monoclinic Sr₂CrSbO₆ (C2/m, #12)
functional: spin-polarised G0W0 from r²SCAN (with PBEsol+U's spin-orbit coupling added)
splitting of the conduction edge between the spins by G0W0 from r2SCAN with spin-orbit coupling: 0.00 eV
band gap by G0W0 from r2SCAN with spin-orbit coupling: 3.43 eV
margin from the conduction edge up to the lowest empty d level by G0W0 from r2SCAN with spin-orbit coupling: 0.00 eV

cubic Hg₃S₂F₂ (I2₁3, #199)
functional: G0W0 from r²SCAN (with r²SCAN's spin-orbit coupling added)
computed least direct gap by G0W0 with spin-orbit coupling: 3.65 eV
computed excess of the least direct gap over the band gap by G0W0 with spin-orbit coupling: 0.23 eV

orthorhombic Y₄NiSb₄ (Immm, #71)
functional: DFT (r2SCAN)
formation energy: -1.23 eV per atom

tetragonal CaLa₂Se₄ (I4̄2d, #122)
functional: r²SCAN+rVV10
formation energy: -2.35 eV per atom

CoNi4Si (Amm2)
functional: DFT (r2SCAN)
formation energy: -0.21 eV per atom

CeTcAl2 (Cmcm)
functional: DFT (PBE)
formation energy: -0.47 eV per atom

rhombohedral LiCr₅Se₈ (R3m, #160)
functional: DFT (r2SCAN)
density: 5.05 g/cm³
energy above competing phases: 97 meV/atom
cohesive energy: 3.62 eV/atom
states at Fermi level: 0.29 per eV per atom

WCoSi (P4122)
functional: DFT (r2SCAN)
density: 12.41 g/cm³
cohesive energy: 6.11 eV/atom
states at Fermi level: 0.58 per eV per atom

cubic Ca₈Zr₇TiF₄₈ (Fm3̄m, #225)
functional: PBE0
formation energy: -4.02 eV per atom

trigonal EuBPO₅ (P3₁21, #152)
functional: DFT (r2SCAN)
remark: the magnetic order is undecided
net magnetic moment: 0.88 μB per atom

Nb2V4BeAl (P4/mmm)
functional: DFT (r2SCAN)
computed band gap: 0.00 eV

tetragonal KCo₂P₂ (I4/mmm, #139), double counting: fixed, kelvin: 600
functional: PBEsol+DMFT at 600 K with a fixed double counting, paramagnetic
paramagnet's gap by DMFT: 0.0 eV
mass enhancement by DMFT: 1.2
electronic heat capacity coefficient γ by DMFT, per formula unit: 6.3 mJ/(mol K²)
paramagnet's largest lasting local moment along one axis by DMFT: 0.1 μB
largest instantaneous local moment along one axis by DMFT: 1.39 μB

triclinic Rb₃Na₂Y₅O₁₀ (P1̄, #2)
functional: DFT (r2SCAN)
formation energy: -2.94 eV per atom

orthorhombic ZrPdH₃ (Cmcm, #63)
functional: the RPA on formation and cohesion (on PBE's orbitals)
formation energy by the RPA: -0.39 eV per atom
cohesive energy by the RPA: 3.68 eV per atom

monoclinic Ca₂Cr₅O₁₀ (C2/m, #12)
functional: r²SCAN+U
remark: the magnetic order is undecided
largest atomic moment: 2.39 μB
magnetisation: 0.46 T
size of the spin polarisation at Fermi level: 100 %
lead of parallel spins over the best other order: -6 meV per magnetic atom

perovskite LuGaO₃
functional: DFT (PBE)
formation energy: -2.64 eV per atom

hexagonal Na₅AuSb₂ (P6₃/mmc, #194)
functional: hybrid DFT (HSE06)
computed least direct gap: 0.99 eV

tetragonal CsCuF₄ (P4/mbm, #127)
functional: DFT (r2SCAN)
density: 4.81 g/cm³
cohesive energy: 3.52 eV/atom

Co3AsO6 (R3)
functional: r²SCAN+U
net magnetic moment: 0.00 μB per atom

tetragonal Co₈Ni₃Cu₃ (P4/mmm, #123)
functional: DFT (r2SCAN)
formation energy: 0.03 eV per atom

BiCl3 (P63/m)
functional: hybrid DFT (HSE06)
computed band gap: 4.01 eV

orthorhombic KLiF₂ (Cmce, #64)
functional: r²SCAN+rVV10
density: 2.49 g/cm³
cohesive energy: 4.13 eV/atom

Ba3FeO4 (P63/m)
functional: r²SCAN+U
largest atomic moment: 3.20 μB
magnetisation: 0.30 T
lead of parallel spins over the best other order: 1 meV per magnetic atom

triclinic Se₆Br₃Cl (P1, #1), start: r²SCAN
functional: GW (G0W0 from r²SCAN)
computed band gap: 1.85 eV